- ZrHfCN (space group P4/mmm, tetragonal): PBE+SOC N(E) within ~0.2 eV of E_F 0.233 states/eV per atom, ⟨v_F⟩ 8.496 10⁵ m/s
- RuZr3N4 (space group I4/mmm): MACE-MPA-0 (machine-learned potential) (remark: without LO-TO splitting) highest phonon wavenumber at q = 0 (without LO–TO splitting) 357 cm⁻¹
- ScY2GaN4 (space group R-3m): PBEsol C33 362.6 GPa, C44 85.37 GPa, Poisson's ratio (Voigt–Reuss–Hill average) 0.300, polycrystalline P-wave velocity 7.166 km/s, transverse wave speed c_T in a polycrystalline solid 3.833 km/s, Θ_D (elastic) 552.9 K
- WRu2Pt (space group Fm-3m, cubic): PBE N(E) within ~0.2 eV of E_F 1.079 states/eV per atom, ⟨v_F⟩ 3.679 10⁵ m/s
- Hf2Ge (space group I4/mcm): PBE (remark: doubtful: the k-mesh, or the interpolation on it, may be too coarse) N(E) within ~0.2 eV of E_F 0.348 states/eV per atom
- CuAu-ordered InGaSb2 (space group P-4m2, tetragonal): PBEsol (remark: without LO-TO splitting) highest phonon wavenumber at q = 0 (without LO–TO splitting) 202 cm⁻¹
- zinc-blende SiGe: PET-OMAD-S (machine-learned potential) K_0 77 GPa
- wurtzite ZnTe (space group P63mc), at 3 GPa: PBEsol harmonic average of the effective mass of holes over crystal directions 0.242 m0; vs experimental value: ZnTe (F-43m) at ambient pressure: hole mass 0.68 m_e